Computed values

interstitial H at the Σ9 (221)[1-10] symmetric tilt grain boundary in fluorite CoSi2, areal solute density 1/1.27 nm⁻² | PBEsol (remark: not checked against measurements) | segregation energy from an interstitial site in bulk CoSi2 (negative if bound) (most stable site): -0.67 eV
interstitial N at the coincidence interface of Si-terminated CoSi2(111) with two sheets of graphene, 1 solute atom/1.10 nm², supercell matching 3:7 surface cells, rotation θ = 10.9°, ε(graphene) = 0.1%, 0.1% | r2SCAN+rVV10 (remark: not checked against measurements; an idealized interface, with no sites tried inside the graphene) | segregation energy from an interstitial site in bulk CoSi2 (negative if bound) (most stable site): -1.18 eV
interstitial B at the coincidence interface of Si-terminated CoSi2(111) with Si-terminated 3C-SiC(111), one solute atom per 1.10 nm², matched at 9:13 surface cells, rotated by 13.9°, SiC strained by 1.5% and 1.5% | RPBE (remark: not checked against measurements; an idealized interface, with no sites tried inside the SiC) | segregation energy from an interstitial site in bulk CoSi2 (negative if bound) (most stable site): -2.71 eV
interstitial F at the Si-terminated CoSi2(111)/Ta-terminated WC-type TaN(0001) coincidence interface, areal solute density 1/0.86 nm⁻², commensurate 7:12 surface cells, θ = 10.9°, ε(TaN) = -2.2%, -2.2% | r²SCAN (remark: not checked against measurements; an idealized interface, with no sites tried inside the TaN) | segregation energy from an interstitial site in bulk CoSi2 (negative if bound) (most stable site): -2.19 eV
interstitial N at the coincidence interface of Si-terminated CoSi2(111) with β-Si3N4(0001), preferred interstitial site, one solute in every 0.49 nm², 4:1 surface cells coincident, 0° twist, Si3N4 lattice strained by -1.2% and -1.2% | r²SCAN (remark: not checked against measurements; an idealized interface, with no sites tried inside the Si3N4) | segregation energy from an interstitial site in bulk CoSi2 (negative if bound): -1.90 eV